DFT results

| Compound | Space group | System | Method | Remark | Formation energy [eV/atom] |
|---|---|---|---|---|---|
| tetragonal AgCuRu2Mg4 | P4/mmm | 1/1 SL | PET-OMAD-S (machine-learned potential) | - | 0.0 |
| triclinic MgAgCaSr | P-1 | 2/2 SL | DFT-HSE06 | - | -0.1 |
| tetragonal Ni3NbTa | P4mm | 1/1 SL | DFT-r2SCAN | - | -0.2 |
| tetragonal In6AuAgLa2 | P4mm | 1/1 SL | DFT (LDA) | doubtful: it includes the strain energy of another functional's geometry | -0.5 |
| trigonal ordered AlSb0.5As0.5 | P-3m1 | 2/2 SL | RPA@r²SCAN | - | -0.2 |
| CuBS2 | I-42d | - | SevenNet-0+D3(BJ) (machine-learned potential) | - | -0.5 |
| tetragonal Sr2SiGeO6 | P4/mmm | 1/1 SL | DFT-r2SCAN | - | -2.8 |
| tetragonal Fe2CoMn | P4/mmm | 1/1 SL | RPA@PBEsol | doubtful: it includes the strain energy of another functional's geometry | 0.1 |
| trigonal Al2InScSb4 | P3m1 | 2/2 SL | DFT-PBEsol | - | -0.1 |
| Cu5In | P-62m | - | DFT-r2SCAN | - | 0.0 |
| Ba2CaMgCd2Sb2As2 | Cm | - | DFT-r2SCAN | - | -1.0 |
| tetragonal Nb2CaSrO6 | P4/mmm | 1/1 SL | TPSS | doubtful: it includes the strain energy of another functional's geometry | -2.8 |
| NaAgCdS2 | P3m1 | - | PET-OMAD-S (machine-learned potential) | - | -0.6 |
| orthorhombic Ru2MoTaSi2 | Pmm2 | 1/1 SL | DFT-r2SCAN | - | -0.4 |
| A15 InNb3 | - | - | SG4 | - | 0.0 |
| orthorhombic Ni5Mn | Amm2 | - | DFT-r2SCAN | - | -0.1 |